Calculated properties

Within r²SCAN on r²SCAN+rVV10 geometries, intact adsorbed 1,2,4-triazole on silylated SiO<sub>2</sub> (α-cristobalite, (101) face) with 2.4 –OSi(CH₃)₃ and 2.4 residual OH per nm² (adsorbate coverage of 0.61 per nm²) (remark: one of several forms of this termination) is found to have an adsorbate-induced vacuum level shift relative to the adsorbate-free surface of 0.15 eV.
Within r²SCAN on r²SCAN+rVV10 geometries, the adsorbed product of the step Co(CO)3(NO) → Co(CO)2(NO)* + CO on hydroxylated monoclinic HfO<sub>2</sub>(-111) surface (2.3 terminal OH/nm², 2.3 bridging OH/nm²) (adsorbate coverage of 0.76 per nm²) (remark: the product may have lower forms) is found to have an adsorbate-induced vacuum level shift relative to the adsorbate-free surface of 0.37 eV.
Intact adsorbed CO on hydroxylated wurtzite ZnO(0001) (5.6 bridging OH/nm²) (adsorbate coverage of 0.92 per nm²) was studied in r²SCAN on r²SCAN+rVV10 geometries (remark: the slab has an unscreened polarization field; a bond of the surface opens), where its adsorbate-induced vacuum level shift relative to the adsorbate-free surface equals 1.19 eV.
Within r²SCAN on r²SCAN+rVV10 geometries, intact adsorbed (benzene)(1,3-cyclohexadiene)ruthenium on hydroxylated α-Al2O3(0001), with 15.3 bridging OH per nm² (coverage 0.73 per nm²) is found to have an adsorbate-induced vacuum level shift relative to the adsorbate-free surface of 0.15 eV.
The adsorbed product of the step (O)2Zr(NEtMe)2* + H2O → (O)2Zr(NEtMe)(OH)* + HNEtMe (earlier: Zr(NEtMe)4 binds at O-H and loses NEtMe as HNEtMe, then the grafted group loses NEtMe as HNEtMe to another O-H) on hydroxylated monoclinic ZrO2(-111), with 4.5 bridging OH per nm² (coverage 0.75 per nm²) was studied in r²SCAN on r²SCAN+rVV10 geometries (remark: the product may have lower forms), where its adsorbate-induced vacuum level shift relative to the adsorbate-free surface equals -0.14 eV.
Reacted acetylacetone (enol) (split into C5H7O2 (on Y) and H (on O)) on bare bixbyite Y2O3(111) (coverage 0.52 per nm²) was studied in r²SCAN on r²SCAN+rVV10 geometries (remark: other products may be lower), where its adsorbate-induced vacuum level shift relative to the adsorbate-free surface equals -0.48 eV.
Intact adsorbed ZnEt2 on hydroxylated MgO(111), with 13.1 bridging OH per nm² (coverage 1.09 per nm²) was studied in r²SCAN on r²SCAN+rVV10 geometries, where its adsorbate-induced vacuum level shift relative to the adsorbate-free surface equals 1.54 eV.
Within r²SCAN on r²SCAN+rVV10 geometries, reacted MeOH (split into CH3O (on C) and H (on C)) on bare diamond(100), with symmetric dimers (2×1) (coverage 0.99 per nm²) (remark: other products may be lower) is found to have an adsorbate-induced vacuum level shift relative to the adsorbate-free surface of -0.58 eV.